DFT results

We ran DFT-LDA on HfSi2GeO8 [Cmm2] and found that its volume is 9.2 Å³/atom.